## orthorhombic C3Si in #51
LDA results
remark: without LO-TO splitting
top zone-centre optical mode: 1131 1/cm

## orthorhombic CuSi2P3 in #44, at a pressure of 6 GPa
HSE06 results
calculated band-gap energy: 0.2 eV

## hexagonal Mo4AlSnC2 in #187
PBEsol results
remark: without LO-TO splitting
top zone-centre optical mode: 608 1/cm

## tetragonal copper nitroprusside (FeCuC5N6O), +2.4% (001) biaxial strain, out-of-plane dimension fixed
PBEsol+U results
largest atomic spin magnetic moment: 0.764 Bohr magnetons

## tetragonal ordered Ge0.5Si0.5O2 in #109, +2% strain applied along the [110] axis
PBEsol results
energy difference ΔE with respect to the unstrained lattice: 2.385 meV/atom
tension-positive uniaxial stress: 4.471 GPa

## monoclinic Li3BrICl in #9
PET-OMat-S+D3(BJ) (machine-learned potential) results
bulk elastic modulus: 23 GPa

## monoclinic La2Se3 in #15
r2SCAN results
remark: without LO-TO splitting
top zone-centre optical mode: 184 1/cm

## tetragonal Ta2Ti2GeSi in #99, shear strain of +0.75% between the [110] and [001] directions
r2SCAN results
minimum optical phonon frequency ω_min at the Γ point (imaginary modes negative): 76.67 1/cm